Simulation summary

| formula | space group | system | theory | remark | cleavage energy E_cl [J m⁻²] |
|---|---|---|---|---|---|
| PbSnO2 | P4/nmm | sheet, 1 layer | PBE+D3(BJ) | - | 0.46 |
| Janus SnSSe | - | free-standing 2D crystal, 3-layer-thick film | PBE+D3(BJ) | - | 0.36 |
| FeCoO4 | P2/m | free-standing 2D crystal, 2-layer-thick film | PBE+D3(BJ) | - | 0.30 |
| δ-GaSe | P63mc | sheet, 4 layers | SevenNet-l3i5+D3(BJ) (machine-learned potential) | - | 0.31 |
| ordered Hf0.8Zr0.2Se2 | C2/m | free-standing 2D crystal, 1 ML | PBE+D3(BJ) | - | 0.43 |
| Hf3ZrS5Se3 | Pm | sheet, 1 layer | r²SCAN+D3(BJ) | - | 0.33 |
| BiSbTe3 | P2/m | sheet, 2 layers | LDA | doubtful: it includes the strain energy of another functional's geometry | 0.39 |
| InS | C2/m | free-standing 2D crystal, 3-layer-thick film | PET-OMat-S+D3(BJ) (machine-learned potential) | - | 0.60 |
| C | R-3m | sheet, 1 layer | LDA | - | 0.13 |
| PbTiCl6 | R3 | sheet, 2 layers | LDA | - | 0.17 |
| ordered In0.75Ga0.25Se | Pm | free-standing 2D crystal, 1 ML | MACE-MPA-0+D3(BJ) (machine-learned potential) | - | 0.28 |
| TiS2 | P-3m1 | sheet, 2 layers | PBE+D3(BJ) | - | 0.56 |
| Mo2S3Te | Cm | sheet, 2 layers | PBE+D3(BJ) | - | 0.56 |
| BiInSe3 | P21/m | free-standing 2D crystal, 2-layer-thick film | PBE+D3 | - | 0.35 |
| TiS3 | P21/m | free-standing 2D crystal, 2-layer-thick film | PBE+D3(BJ) | - | 0.47 |
| ordered GaTe0.5Se0.25S0.25 | Cm | free-standing 2D crystal, 3-layer-thick film | PET-OMat-S+D3(BJ) (machine-learned potential) | - | 0.30 |
| LaGaTe3 | P3m1 | sheet, 1 layer | RPBE+D3 | - | 0.34 |
| ZrSSe | C2/m | free-standing 2D crystal, 2-layer-thick film | rev-vdW-DF2 | - | 0.33 |
| ordered BiSbSe0.5S0.5Te2 | Cm | free-standing 2D crystal, 3-layer-thick film | PBE+D3(BJ) | - | 0.51 |
| α-SnS | Pnma | sheet, 2 layers | r²SCAN+rVV10 | - | 0.52 |
| TiSnSe4 | Pmn21 | free-standing 2D crystal, 1 ML | optB88-vdW | - | 0.37 |
| ordered W0.25Mo0.75S0.25Se1.75 | Cm | free-standing 2D crystal, 2-layer-thick film | PBE+D3(BJ) | - | 0.58 |
| WSTe | P63mc | free-standing 2D crystal, 5-layer-thick film | MACE-MPA-0+D3(BJ) (machine-learned potential) | - | 0.72 |
| ZrTe2 | P-3m1 | free-standing 2D crystal, 3-layer-thick film | PBE+D3(BJ) | - | 0.61 |